Relaxed structures from a DFT study of the reaction O-H* + SbCl3 → O-SbCl2* + HCl (first ligand exchange) on hydroxylated α-Al2O3(0001), with 15.3 bridging OH per nm²

They can include metastable forms and reference structures, such as a clean host or a free molecule. Learned potentials proposed many of the starting structures, and made any amorphous part.

A slab (Al49Cl3H21O84Sb), relaxed in r2SCAN+rVV10 with the first 35 atoms held:
158
Lattice="12.5758 0 0 -6.2879 10.891 0 0 0 25" pbc="T T F"
Al 0.001 0 6
Al 8.085 1.556 6
Al 3.594 3.112 6
Al -0.897 4.668 6
Al 7.187 6.224 6
Al 2.696 7.78 6
Al -1.796 9.335 6
O 11.002 0.59 6.137
O 1.299 1.069 6.137
O 3.871 1.453 6.137
O 6.511 2.146 6.137
O 9.383 2.625 6.137
O -0.621 3.009 6.137
O 2.019 3.702 6.137
O 4.892 4.181 6.137
O 7.464 4.565 6.137
O -2.472 5.258 6.137
O 0.401 5.737 6.137
O 2.972 6.121 6.137
O 5.612 6.814 6.137
O -4.091 7.293 6.137
O -1.519 7.677 6.137
O 1.121 8.369 6.137
O 3.994 8.848 6.137
O 6.565 9.233 6.137
O -3.37 9.925 6.137
O -0.498 10.404 6.137
O 2.074 10.789 6.137
Al 5.391 1.038 7.002
Al 0.899 2.594 7.002
Al 8.984 4.149 7.002
Al 4.492 5.705 7.002
Al 0.001 7.261 7.002
Al -4.491 8.817 7.002
Al 3.594 10.373 7.002
Al 2.695 0.519 7.28
Al 10.78 2.074 7.281
Al 6.289 3.631 7.281
Al 1.798 5.187 7.281
Al -2.695 6.742 7.281
Al 5.39 8.298 7.28
Al 0.899 9.855 7.282
O 4.277 0.066 8.278
O 6.789 0.559 8.278
O 9.597 0.933 8.278
O -0.216 1.622 8.278
O 2.298 2.114 8.276
O 5.107 2.488 8.278
O 7.869 3.177 8.28
O 10.381 3.673 8.278
O 0.615 4.047 8.279
O 3.378 4.733 8.279
O 5.891 5.226 8.276
O 8.701 5.6 8.279
O -1.114 6.289 8.283
O 1.398 6.783 8.282
O 4.207 7.156 8.278
O 6.97 7.845 8.277
O -3.09 8.337 8.279
O -0.285 8.711 8.284
O 2.476 9.399 8.283
O 4.991 9.894 8.277
O -4.776 10.268 8.277
Al 3.595 3.109 9.15
Al -0.898 4.665 9.147
Al 7.186 6.222 9.15
Al 0 -0.001 9.15
Al 8.087 1.556 9.152
Al 2.698 7.777 9.154
Al -1.798 9.337 9.151
Al 5.389 1.038 9.612
Al 0.897 2.593 9.61
Al 8.981 4.151 9.614
Al 4.491 5.703 9.611
Al -0.003 7.262 9.609
Al -4.495 8.819 9.609
Al 3.591 10.373 9.612
O 8.361 0.121 10.464
O 11.184 0.478 10.465
O 1.112 0.964 10.464
O 3.87 1.673 10.463
O 6.696 2.032 10.468
O 9.198 2.521 10.466
O -0.63 3.231 10.452
O 2.21 3.588 10.458
O 4.709 4.073 10.465
O 7.461 4.788 10.462
O -2.283 5.155 10.476
O 0.213 5.635 10.477
O 2.971 6.343 10.464
O 5.794 6.7 10.465
O 8.292 7.184 10.453
O -1.519 7.892 10.482
O 1.299 8.251 10.481
O 3.804 8.741 10.465
O 6.563 9.456 10.461
O -3.183 9.819 10.455
O -0.682 10.297 10.468
Al 2.694 0.516 11.387
Al 10.78 2.072 11.395
Al 6.292 3.628 11.39
Al 1.808 5.18 11.382
Al -2.718 6.743 11.388
Al 5.39 8.295 11.387
Al 0.905 9.855 11.387
Al 12.551 0.019 11.72
Al 8.064 1.579 11.724
Al 3.577 3.126 11.72
Al -0.91 4.668 11.713
Al 7.162 6.241 11.722
Al 2.676 7.8 11.729
Al -1.818 9.357 11.721
O 0.641 4.205 12.526
H -0.541 6.85 12.525
O 6.942 0.442 12.614
O 9.604 1.106 12.572
O -0.425 1.54 12.62
O 2.445 2.001 12.608
H 0.329 2.151 12.64
O 5.115 2.65 12.566
O 7.662 3.099 12.625
O -2.044 3.567 12.6
O 3.182 4.65 12.624
O 6.038 5.111 12.609
H 3.946 5.252 12.644
O 8.71 5.778 12.566
O 1.571 6.656 12.638
O 4.217 7.322 12.568
O 6.762 7.767 12.618
O -2.97 8.233 12.551
H 7.508 8.39 12.624
O -0.281 8.886 12.593
O 2.273 9.322 12.626
O 5.136 9.779 12.603
O -4.771 10.437 12.569
O -2.221 10.873 12.629
H 4.812 0.606 12.654
H 8.415 3.714 12.653
O -1.274 6.218 12.66
H 3.028 9.935 12.652
H 7.354 0.175 13.44
H 2.825 1.725 13.445
H 6.417 4.839 13.449
H 2.041 6.306 13.401
H 5.511 9.506 13.443
H 9.779 1.357 13.479
H 5.285 2.894 13.476
H -1.708 3.341 13.472
H 0.825 4.233 13.465
H 8.849 6.015 13.487
H 4.392 7.567 13.476
H -2.893 8.061 13.491
H -0.145 9.273 13.459
H -4.618 10.701 13.476
Sb -0.66 6.634 15.208
Cl -0.602 4.278 15.546
Cl -3.013 6.895 15.559
Cl -0.145 7.108 17.493

A slab (Al49Cl3H21O84Sb), relaxed in r2SCAN+rVV10 with the first 35 atoms held:
158
Lattice="12.5758 0 0 -6.2879 10.891 0 0 0 25" pbc="T T F"
Al 0.001 0 6
Al 8.085 1.556 6
Al 3.594 3.112 6
Al -0.897 4.668 6
Al 7.187 6.224 6
Al 2.696 7.78 6
Al -1.796 9.335 6
O 11.002 0.59 6.137
O 1.299 1.069 6.137
O 3.871 1.453 6.137
O 6.511 2.146 6.137
O 9.383 2.625 6.137
O -0.621 3.009 6.137
O 2.019 3.702 6.137
O 4.892 4.181 6.137
O 7.464 4.565 6.137
O -2.472 5.258 6.137
O 0.401 5.737 6.137
O 2.972 6.121 6.137
O 5.612 6.814 6.137
O -4.091 7.293 6.137
O -1.519 7.677 6.137
O 1.121 8.369 6.137
O 3.994 8.848 6.137
O 6.565 9.233 6.137
O -3.37 9.925 6.137
O -0.498 10.404 6.137
O 2.074 10.789 6.137
Al 5.391 1.038 7.002
Al 0.899 2.594 7.002
Al 8.984 4.149 7.002
Al 4.492 5.705 7.002
Al 0.001 7.261 7.002
Al -4.491 8.817 7.002
Al 3.594 10.373 7.002
Al 2.695 0.519 7.281
Al 10.781 2.075 7.281
Al 6.29 3.631 7.28
Al 1.797 5.187 7.281
Al -2.694 6.743 7.28
Al 5.39 8.299 7.281
Al 0.899 9.854 7.28
O 4.276 0.067 8.28
O 6.789 0.559 8.276
O 9.599 0.933 8.278
O -0.215 1.622 8.28
O 2.297 2.117 8.28
O 5.107 2.492 8.281
O 7.87 3.177 8.279
O 10.382 3.671 8.277
O 0.617 4.044 8.281
O 3.379 4.732 8.282
O 5.889 5.225 8.281
O 8.699 5.6 8.278
O -1.115 6.289 8.278
O 1.4 6.781 8.277
O 4.207 7.154 8.28
O 6.969 7.844 8.281
O -3.093 8.339 8.277
O -0.285 8.713 8.277
O 2.48 9.401 8.277
O 4.993 9.894 8.278
O -4.775 10.268 8.278
Al 8.088 1.554 9.148
Al 3.593 3.11 9.148
Al 2.694 7.78 9.149
Al 0.001 0 9.152
Al -0.897 4.666 9.151
Al 7.189 6.223 9.152
Al -1.797 9.334 9.15
Al 5.39 1.038 9.61
Al 0.897 2.596 9.616
Al 8.984 4.149 9.61
Al 4.488 5.708 9.61
Al -0.005 7.263 9.609
Al -4.495 8.818 9.612
Al 3.593 10.371 9.611
O 8.361 0.119 10.462
O 11.186 0.477 10.466
O 1.113 0.964 10.465
O 3.866 1.679 10.458
O 6.702 2.034 10.46
O 9.2 2.519 10.466
O -0.624 3.232 10.461
O 2.212 3.6 10.479
O 4.705 4.08 10.484
O 7.466 4.788 10.462
O -2.29 5.144 10.466
O 0.207 5.63 10.458
O 2.968 6.332 10.469
O 5.796 6.697 10.471
O 8.299 7.187 10.465
O -1.522 7.901 10.461
O 1.306 8.261 10.455
O 3.807 8.738 10.462
O 6.562 9.456 10.464
O -3.187 9.814 10.464
O -0.684 10.302 10.466
Al 2.695 0.516 11.388
Al 10.784 2.072 11.389
Al 6.304 3.632 11.374
Al 1.773 5.193 11.39
Al -2.692 6.741 11.388
Al 5.391 8.296 11.394
Al 0.899 9.85 11.385
Al 12.552 0.018 11.726
Al 8.071 1.57 11.718
Al 3.587 3.121 11.717
Al -0.925 4.686 11.725
Al 7.169 6.249 11.725
Al 2.672 7.799 11.717
Al -1.82 9.353 11.721
O 5.136 2.649 12.54
O 6.94 0.448 12.615
H 4.824 0.589 12.63
O 9.607 1.097 12.566
O -0.423 1.541 12.625
O 2.446 2.014 12.59
H 0.33 2.155 12.646
O 7.666 3.093 12.626
O -2.047 3.554 12.61
O 0.624 4.219 12.554
O 6.058 5.107 12.626
H 3.93 5.318 12.574
O 8.708 5.767 12.568
O -1.323 6.211 12.621
O 1.527 6.674 12.567
H -0.566 6.82 12.639
O 4.215 7.312 12.555
O 6.764 7.767 12.626
O -2.946 8.224 12.607
O -0.278 8.885 12.565
O 2.27 9.318 12.622
O 5.134 9.777 12.605
H 3.027 9.928 12.65
O -4.767 10.442 12.566
O -2.224 10.876 12.622
H 8.427 3.698 12.655
O 3.208 4.664 12.675
H 7.516 8.383 12.651
H 7.344 0.148 13.433
H 5.467 2.63 13.435
H -1.669 3.28 13.45
H 6.508 4.78 13.41
H -2.564 7.946 13.443
H 9.782 1.333 13.476
H 2.714 1.749 13.471
H 0.787 4.356 13.49
H 8.881 6.017 13.475
H 1.776 6.503 13.48
H 4.33 7.542 13.478
H -0.111 9.125 13.475
H 5.491 9.5 13.452
H -4.593 10.65 13.484
Sb 3.843 4.445 15.258
Cl 1.766 3.334 15.537
Cl 2.971 6.639 15.527
Cl 4.435 4.245 17.564

A slab (Al49Cl3H21O84Sb), relaxed in r2SCAN+rVV10 with the first 35 atoms held:
158
Lattice="12.5758 0 0 -6.2879 10.891 0 0 0 25" pbc="T T F"
Al 0.001 0 6
Al 8.085 1.556 6
Al 3.594 3.112 6
Al -0.897 4.668 6
Al 7.187 6.224 6
Al 2.696 7.78 6
Al -1.796 9.335 6
O 11.002 0.59 6.137
O 1.299 1.069 6.137
O 3.871 1.453 6.137
O 6.511 2.146 6.137
O 9.383 2.625 6.137
O -0.621 3.009 6.137
O 2.019 3.702 6.137
O 4.892 4.181 6.137
O 7.464 4.565 6.137
O -2.472 5.258 6.137
O 0.401 5.737 6.137
O 2.972 6.121 6.137
O 5.612 6.814 6.137
O -4.091 7.293 6.137
O -1.519 7.677 6.137
O 1.121 8.369 6.137
O 3.994 8.848 6.137
O 6.565 9.233 6.137
O -3.37 9.925 6.137
O -0.498 10.404 6.137
O 2.074 10.789 6.137
Al 5.391 1.038 7.002
Al 0.899 2.594 7.002
Al 8.984 4.149 7.002
Al 4.492 5.705 7.002
Al 0.001 7.261 7.002
Al -4.491 8.817 7.002
Al 3.594 10.373 7.002
Al 2.695 0.518 7.281
Al 10.779 2.075 7.281
Al 6.29 3.63 7.281
Al 1.797 5.188 7.281
Al -2.694 6.743 7.281
Al 5.391 8.298 7.279
Al 0.899 9.855 7.282
O 4.273 0.067 8.284
O 6.786 0.559 8.279
O 9.596 0.933 8.278
O -0.216 1.623 8.281
O 2.296 2.117 8.281
O 5.103 2.487 8.279
O 7.87 3.175 8.281
O 10.386 3.669 8.28
O 0.614 4.046 8.282
O 3.375 4.733 8.278
O 5.892 5.225 8.274
O 8.703 5.598 8.278
O -1.113 6.29 8.283
O 1.398 6.784 8.278
O 4.21 7.156 8.274
O 6.972 7.843 8.279
O -3.092 8.339 8.277
O -0.285 8.714 8.28
O 2.478 9.4 8.28
O 4.992 9.894 8.274
O -4.776 10.269 8.278
Al 3.593 3.115 9.145
Al 7.191 6.219 9.149
Al 6.286 10.89 9.146
Al 8.084 1.553 9.153
Al -0.897 4.669 9.153
Al 2.699 7.778 9.151
Al -1.796 9.334 9.154
Al 5.383 1.04 9.614
Al 0.897 2.594 9.61
Al 8.986 4.144 9.614
Al 4.494 5.707 9.607
Al -0.001 7.268 9.614
Al -4.494 8.813 9.609
Al 3.587 10.373 9.611
O 4.712 4.07 10.45
O 2.977 6.357 10.447
O 8.357 0.123 10.462
O 11.183 0.473 10.461
O 1.105 0.962 10.468
O 3.854 1.682 10.472
O 6.692 2.034 10.467
O 9.201 2.518 10.47
O -0.609 3.224 10.481
O 2.19 3.601 10.478
O 7.466 4.784 10.462
O -2.278 5.136 10.469
O 0.221 5.636 10.477
O 5.802 6.695 10.461
O 8.304 7.182 10.461
O -1.522 7.903 10.465
O 1.303 8.263 10.471
O 3.811 8.744 10.462
O 6.56 9.446 10.458
O -3.192 9.815 10.466
O -0.692 10.303 10.472
Al 2.68 0.519 11.382
Al 10.782 2.065 11.399
Al 6.293 3.626 11.39
Al 1.817 5.231 11.389
Al -2.691 6.736 11.382
Al 5.394 8.277 11.391
Al 0.896 9.858 11.395
Al 8.063 1.576 11.727
Al 3.583 3.146 11.705
Al -0.894 4.667 11.723
Al 7.172 6.233 11.719
Al 2.686 7.827 11.725
Al -1.828 9.369 11.728
Al 6.248 10.867 11.71
O 4.04 0.012 12.621
O 6.926 0.45 12.604
O 9.601 1.101 12.572
O -0.454 1.468 12.64
O 2.375 2.071 12.618
O 5.1 2.652 12.569
O 7.657 3.096 12.625
O -2.005 3.544 12.624
O 3.196 4.67 12.578
O 6.036 5.108 12.597
H 3.952 5.278 12.633
O 8.715 5.76 12.566
O -1.306 6.213 12.603
O 1.587 6.695 12.623
H -0.574 6.855 12.599
O 4.221 7.312 12.556
O 6.772 7.752 12.621
O -2.951 8.226 12.602
H 7.527 8.363 12.644
O -0.289 8.884 12.576
O 2.27 9.34 12.622
O 5.127 9.748 12.595
O -4.773 10.448 12.559
H 4.792 0.627 12.654
H 0.375 1.945 12.741
H 8.405 3.716 12.662
O 0.648 4.347 12.686
H 3.012 9.967 12.653
H 1.076 3.495 12.848
H 2.049 6.351 13.397
H 7.289 0.184 13.452
H 9.777 1.339 13.483
H 2.722 1.813 13.477
H 5.258 2.903 13.479
H -1.641 3.259 13.47
H 6.385 4.844 13.452
H 8.857 6.02 13.476
H 4.387 7.512 13.477
H -2.597 7.97 13.457
H -0.112 9.12 13.487
H 5.471 9.495 13.454
H -4.596 10.624 13.482
Sb 0.091 5.403 15.214
Cl -0.318 3.082 15.58
Cl 2.414 5.377 15.723
Cl -0.607 6.055 17.409

A slab (Al49Cl3H21O84Sb), relaxed in r2SCAN+rVV10 with the first 35 atoms held:
158
Lattice="12.5758 0 0 -6.2879 10.891 0 0 0 25" pbc="T T F"
Al 0.001 0 6
Al 8.085 1.556 6
Al 3.594 3.112 6
Al -0.897 4.668 6
Al 7.187 6.224 6
Al 2.696 7.78 6
Al -1.796 9.335 6
O 11.002 0.59 6.137
O 1.299 1.069 6.137
O 3.871 1.453 6.137
O 6.511 2.146 6.137
O 9.383 2.625 6.137
O -0.621 3.009 6.137
O 2.019 3.702 6.137
O 4.892 4.181 6.137
O 7.464 4.565 6.137
O -2.472 5.258 6.137
O 0.401 5.737 6.137
O 2.972 6.121 6.137
O 5.612 6.814 6.137
O -4.091 7.293 6.137
O -1.519 7.677 6.137
O 1.121 8.369 6.137
O 3.994 8.848 6.137
O 6.565 9.233 6.137
O -3.37 9.925 6.137
O -0.498 10.404 6.137
O 2.074 10.788 6.137
Al 5.39 1.038 7.002
Al 0.899 2.594 7.002
Al 8.984 4.149 7.002
Al 4.492 5.705 7.002
Al 0.001 7.261 7.002
Al -4.49 8.817 7.002
Al 3.594 10.373 7.002
Al 2.695 0.518 7.281
Al 10.779 2.074 7.281
Al 6.29 3.631 7.281
Al 1.797 5.188 7.281
Al -2.694 6.743 7.281
Al 5.391 8.298 7.28
Al 0.899 9.855 7.282
O 4.274 0.069 8.283
O 6.787 0.559 8.279
O 9.597 0.932 8.277
O -0.215 1.621 8.279
O 2.296 2.117 8.282
O 5.104 2.488 8.281
O 7.869 3.176 8.28
O 10.385 3.67 8.279
O 0.615 4.046 8.28
O 3.376 4.733 8.28
O 5.892 5.225 8.276
O 8.702 5.598 8.278
O -1.113 6.291 8.28
O 1.398 6.784 8.279
O 4.21 7.156 8.276
O 6.972 7.843 8.278
O -3.09 8.338 8.278
O -0.285 8.714 8.282
O 2.478 9.4 8.281
O 4.991 9.893 8.275
O -4.776 10.269 8.278
Al 3.594 3.114 9.149
Al -0.897 4.671 9.148
Al 6.285 10.889 9.147
Al 8.085 1.554 9.153
Al 7.191 6.219 9.15
Al 2.698 7.777 9.152
Al -1.797 9.336 9.155
Al 5.385 1.04 9.615
Al 0.898 2.594 9.609
Al 8.987 4.146 9.616
Al 4.493 5.707 9.608
Al -0.002 7.268 9.611
Al -4.493 8.813 9.609
Al 3.587 10.372 9.611
O 8.356 0.121 10.464
O 11.182 0.472 10.464
O 1.105 0.963 10.47
O 3.857 1.683 10.474
O 6.691 2.033 10.468
O 9.198 2.514 10.463
O -0.614 3.22 10.467
O 2.195 3.599 10.479
O 4.71 4.074 10.46
O 7.468 4.784 10.464
O -2.276 5.146 10.468
O 0.216 5.636 10.47
O 2.976 6.353 10.453
O 5.802 6.693 10.463
O 8.3 7.18 10.458
O -1.518 7.897 10.475
O 1.303 8.262 10.473
O 3.811 8.742 10.463
O 6.56 9.447 10.457
O -3.188 9.817 10.458
O -0.69 10.302 10.472
Al 2.683 0.519 11.378
Al 10.78 2.064 11.397
Al 6.295 3.626 11.392
Al 1.808 5.222 11.389
Al -2.701 6.737 11.39
Al 5.396 8.278 11.388
Al 0.896 9.856 11.396
Al 8.064 1.575 11.725
Al 3.583 3.149 11.714
Al -0.888 4.652 11.71
Al 7.175 6.232 11.724
Al 2.688 7.822 11.727
Al -1.828 9.363 11.729
Al 6.248 10.872 11.715
O 4.041 0.009 12.622
O 6.93 0.448 12.609
O 9.601 1.1 12.573
O -0.45 1.481 12.643
O 2.385 2.065 12.621
O 5.102 2.652 12.572
O 7.661 3.095 12.624
O -2.032 3.551 12.577
O 3.19 4.673 12.608
O 6.044 5.106 12.607
H 3.946 5.283 12.637
O 8.72 5.772 12.577
O -1.277 6.203 12.63
O 1.563 6.7 12.601
H -0.542 6.842 12.554
O 4.222 7.311 12.56
O 6.771 7.756 12.618
O -2.959 8.226 12.576
H 7.533 8.36 12.629
O -0.29 8.889 12.587
O 2.273 9.336 12.625
O 5.13 9.75 12.6
O -4.769 10.449 12.552
H 4.795 0.624 12.653
H 0.381 1.963 12.701
H 8.411 3.714 12.657
O 0.643 4.347 12.656
H 3.015 9.963 12.653
H 1.066 3.512 12.884
H 1.944 6.323 13.398
H 7.309 0.184 13.45
H 9.777 1.349 13.481
H 2.747 1.775 13.464
H 5.273 2.903 13.48
H -1.755 3.338 13.475
H 6.416 4.84 13.451
H 8.864 6.035 13.49
H 4.398 7.537 13.473
H -2.729 8.001 13.484
H -0.144 9.187 13.485
H 5.486 9.493 13.453
H -4.566 10.572 13.478
Sb -0.463 5.922 15.191
Cl -2.59 6.976 15.581
Cl -1.244 3.722 15.659
Cl 0.282 6.304 17.431

A slab (Al49H21O84), relaxed in r2SCAN+rVV10 with the first 35 atoms held:
154
Lattice="12.5758 0 0 -6.2879 10.891 0 0 0 25" pbc="T T F"
Al 0.001 0 6
Al 8.085 1.556 6
Al 3.594 3.112 6
Al -0.897 4.668 6
Al 7.187 6.224 6
Al 2.696 7.78 6
Al -1.796 9.335 6
O 11.002 0.59 6.137
O 1.299 1.069 6.137
O 3.871 1.453 6.137
O 6.511 2.146 6.137
O 9.383 2.625 6.137
O -0.621 3.009 6.137
O 2.019 3.702 6.137
O 4.892 4.181 6.137
O 7.464 4.565 6.137
O -2.472 5.258 6.137
O 0.401 5.737 6.137
O 2.972 6.121 6.137
O 5.612 6.814 6.137
O -4.091 7.293 6.137
O -1.519 7.677 6.137
O 1.121 8.369 6.137
O 3.994 8.848 6.137
O 6.565 9.233 6.137
O -3.37 9.925 6.137
O -0.498 10.404 6.137
O 2.074 10.788 6.137
Al 5.39 1.038 7.002
Al 0.899 2.594 7.002
Al 8.984 4.149 7.002
Al 4.492 5.705 7.002
Al 0.001 7.261 7.002
Al -4.49 8.817 7.002
Al 3.594 10.373 7.002
Al 2.695 0.519 7.281
Al 10.78 2.075 7.281
Al 6.289 3.631 7.281
Al 1.797 5.187 7.281
Al -2.694 6.743 7.281
Al 5.39 8.298 7.281
Al 0.899 9.854 7.281
O 4.275 0.066 8.281
O 6.788 0.559 8.278
O 9.597 0.933 8.279
O -0.216 1.621 8.281
O 2.297 2.115 8.278
O 5.106 2.489 8.279
O 7.868 3.177 8.281
O 10.382 3.671 8.278
O 0.615 4.045 8.279
O 3.377 4.733 8.281
O 5.89 5.226 8.278
O 8.699 5.6 8.279
O -1.114 6.289 8.28
O 1.399 6.783 8.278
O 4.208 7.156 8.279
O 6.97 7.845 8.28
O -3.092 8.338 8.278
O -0.283 8.712 8.279
O 2.479 9.4 8.281
O 4.992 9.895 8.278
O -4.775 10.268 8.279
Al 8.086 1.555 9.151
Al 3.594 3.11 9.151
Al -0.897 4.666 9.15
Al 7.187 6.222 9.151
Al 2.696 7.778 9.151
Al -1.796 9.334 9.151
Al -6.287 10.89 9.151
Al 5.387 1.038 9.611
Al 0.896 2.594 9.612
Al 8.98 4.15 9.611
Al 4.489 5.706 9.611
Al -0.002 7.262 9.611
Al -4.494 8.817 9.611
Al 3.591 10.374 9.611
O 8.36 0.121 10.463
O 11.185 0.478 10.468
O 1.112 0.964 10.466
O 3.868 1.677 10.463
O 6.694 2.034 10.467
O 9.196 2.521 10.466
O -0.623 3.233 10.464
O 2.202 3.59 10.468
O 4.705 4.076 10.465
O 7.461 4.788 10.463
O -2.288 5.146 10.467
O 0.214 5.633 10.466
O 2.97 6.344 10.463
O 5.796 6.702 10.467
O 8.298 7.188 10.466
O -1.522 7.9 10.463
O 1.305 8.257 10.469
O 3.807 8.744 10.466
O 6.563 9.456 10.463
O -3.187 9.813 10.468
O -0.684 10.299 10.466
Al 2.696 0.517 11.386
Al 10.78 2.074 11.387
Al 6.289 3.629 11.386
Al 1.798 5.185 11.387
Al -2.694 6.741 11.386
Al 5.391 8.297 11.386
Al 0.9 9.853 11.386
Al 12.554 0.021 11.722
Al 8.062 1.577 11.722
Al 3.57 3.131 11.722
Al -0.92 4.688 11.721
Al 7.163 6.244 11.722
Al 2.672 7.8 11.722
Al -1.818 9.355 11.723
O 6.937 0.443 12.609
H 4.822 0.6 12.649
O 9.603 1.099 12.568
O -0.423 1.542 12.629
O 2.446 1.999 12.609
O 5.112 2.655 12.566
O 7.661 3.098 12.628
O -2.044 3.555 12.61
H 8.414 3.713 12.649
O 0.62 4.212 12.571
O 3.172 4.654 12.626
O 6.037 5.111 12.609
H 3.928 5.265 12.644
O 8.704 5.766 12.567
O -1.322 6.209 12.628
O 1.55 6.667 12.614
H -0.57 6.825 12.648
O 4.214 7.324 12.568
O 6.763 7.765 12.628
O -2.944 8.222 12.61
H 7.516 8.38 12.648
O -0.277 8.877 12.566
O 2.272 9.322 12.628
O 5.141 9.779 12.61
H 3.025 9.937 12.648
O -4.769 10.434 12.567
O -2.22 10.876 12.628
H 0.33 2.157 12.651
H 7.332 0.157 13.436
H 2.838 1.715 13.438
H -1.645 3.269 13.435
H 6.432 4.826 13.436
H 1.96 6.379 13.433
H -2.55 7.937 13.437
H 5.537 9.494 13.437
H 9.771 1.358 13.473
H 5.283 2.909 13.473
H 0.777 4.493 13.473
H 8.874 6.022 13.473
H 4.382 7.583 13.473
H -0.104 9.126 13.473
H -4.599 10.689 13.473

A slab (Al49Cl2H20O84Sb), relaxed in r2SCAN+rVV10 with the first 35 atoms held:
156
Lattice="12.5758 0 0 -6.2879 10.891 0 0 0 25" pbc="T T F"
Al 0.001 0 6
Al 8.085 1.556 6
Al 3.594 3.112 6
Al -0.897 4.668 6
Al 7.187 6.224 6
Al 2.696 7.78 6
Al -1.796 9.335 6
O 11.002 0.59 6.137
O 1.299 1.069 6.137
O 3.871 1.453 6.137
O 6.511 2.146 6.137
O 9.383 2.625 6.137
O -0.621 3.009 6.137
O 2.019 3.702 6.137
O 4.892 4.181 6.137
O 7.464 4.565 6.137
O -2.472 5.258 6.137
O 0.401 5.737 6.137
O 2.972 6.121 6.137
O 5.612 6.814 6.137
O -4.091 7.293 6.137
O -1.519 7.677 6.137
O 1.121 8.369 6.137
O 3.994 8.848 6.137
O 6.565 9.233 6.137
O -3.37 9.925 6.137
O -0.498 10.404 6.137
O 2.074 10.789 6.137
Al 5.391 1.038 7.002
Al 0.899 2.594 7.002
Al 8.984 4.149 7.002
Al 4.492 5.705 7.002
Al 0.001 7.261 7.002
Al -4.491 8.817 7.002
Al 3.594 10.373 7.002
Al 2.695 0.517 7.281
Al 10.778 2.073 7.281
Al 6.291 3.63 7.281
Al 1.797 5.19 7.279
Al -2.694 6.744 7.28
Al 5.39 8.298 7.28
Al 0.899 9.855 7.282
O 4.272 0.069 8.285
O 6.786 0.56 8.279
O 9.598 0.933 8.279
O -0.214 1.622 8.283
O 2.296 2.117 8.285
O 5.105 2.489 8.283
O 7.871 3.174 8.282
O 10.386 3.667 8.278
O 0.616 4.044 8.283
O 3.376 4.731 8.281
O 5.891 5.222 8.275
O 8.702 5.597 8.277
O -1.114 6.29 8.276
O 1.399 6.784 8.275
O 4.208 7.154 8.275
O 6.973 7.843 8.276
O -3.093 8.341 8.274
O -0.285 8.715 8.279
O 2.477 9.403 8.277
O 4.992 9.895 8.274
O -4.776 10.271 8.28
Al 3.597 3.113 9.145
Al -0.9 4.671 9.144
Al 7.192 6.219 9.149
Al 8.086 1.551 9.158
Al 2.696 7.785 9.154
Al -1.798 9.334 9.158
Al 6.285 10.887 9.151
Al 5.389 1.036 9.617
Al 0.895 2.59 9.606
Al 8.984 4.142 9.615
Al 4.5 5.711 9.603
Al -0.005 7.277 9.61
Al -4.492 8.811 9.609
Al 3.586 10.371 9.615
O 2.971 6.345 10.446
O 5.812 6.695 10.445
O 8.356 0.123 10.463
O 11.186 0.473 10.468
O 1.105 0.966 10.477
O 3.856 1.686 10.476
O 6.691 2.036 10.472
O 9.203 2.517 10.473
O -0.609 3.224 10.48
O 2.199 3.602 10.484
O 4.703 4.079 10.472
O 7.467 4.782 10.463
O -2.279 5.136 10.461
O 0.216 5.639 10.458
O 8.308 7.182 10.461
O -1.531 7.899 10.453
O 1.311 8.253 10.469
O 3.808 8.739 10.451
O 6.56 9.449 10.456
O -3.19 9.812 10.466
O -0.692 10.299 10.471
Al 1.807 5.235 11.327
Al 2.684 0.511 11.372
Al 10.785 2.064 11.402
Al 6.3 3.627 11.398
Al -2.688 6.738 11.386
Al 5.392 8.276 11.383
Al 0.899 9.853 11.407
Al 8.065 1.57 11.736
Al 3.59 3.14 11.711
Al -0.905 4.677 11.712
Al 7.176 6.237 11.718
Al 2.686 7.81 11.743
Al -1.819 9.363 11.738
Al 6.244 10.86 11.724
O 4.242 7.303 12.495
O -0.275 8.893 12.54
O -4.765 10.455 12.549
O 4.036 0.017 12.616
O 6.924 0.452 12.6
O 9.61 1.103 12.569
O 2.375 2.082 12.628
O 5.1 2.659 12.58
O 7.659 3.096 12.63
O -2.005 3.549 12.614
O 0.67 4.322 12.619
O 3.199 4.68 12.641
O 6.031 5.115 12.59
H 3.964 5.291 12.625
O 8.717 5.758 12.563
O -1.3 6.203 12.598
H -0.592 6.868 12.603
O 6.777 7.755 12.611
O -2.932 8.219 12.62
H 7.537 8.358 12.637
O 2.272 9.326 12.62
O 5.119 9.745 12.592
H 4.805 0.612 12.656
O -0.444 1.472 12.664
H 0.412 1.908 12.73
H 1.069 3.447 12.733
H 8.399 3.724 12.663
O 1.6 6.66 12.657
H 3.027 9.935 12.667
H 4.383 7.373 13.446
H 7.218 0.152 13.463
H 9.777 1.3 13.49
H 2.738 1.772 13.464
H 5.28 2.9 13.489
H -1.66 3.301 13.474
H 6.342 4.892 13.47
H 8.879 6.008 13.473
H -2.548 7.953 13.461
H -0.051 8.82 13.474
H 5.405 9.456 13.461
H -4.547 10.519 13.477
Sb 1.662 5.812 14.411
Cl 3.672 6.831 15.411
Cl 0.215 7.566 15.371
